DFT results

| compound | symmetry | case | method | B$_{0}$ [GPa] | observed |
|---|---|---|---|---|---|
| rhombohedral lithium niobate | R3c | at 4 GPa | PBEsol | 135 | LiNbO3 (R3c) at ambient pressure: bulk modulus = 112 GPa |
| Li8TeS3 | Pm-3m | - | PBEsol | 37 | - |
| coloradoite (mercury telluride) | - | at 4 GPa | PBEsol | 62 | HgTe (F-43m) at ambient pressure: bulk modulus = 45.5 GPa |
| LuNi2Ga2 | I4/mmm | - | PBEsol | 119 | - |
| K$_{2}$PtC$_{2}$ | P$\bar{3}$m1 | - | PBEsol | 43 | - |
| B2NP | Amm2 | -4.5% uniaxial strain along [100] | PBE+D3(BJ) | 164 | - |
| CaF2 | Fm-3m | at 8 GPa | PET-OMAD-S (machine-learned potential) | 117 | CaF2 (fluorite, Fm-3m) at ambient pressure: bulk modulus = 84.1 GPa (298 K, adiabatic, from single-crystal elastic constants, pulse ultrasonic) |
| zircon-type scandium arsenate | - | - | PBEsol | 156 | - |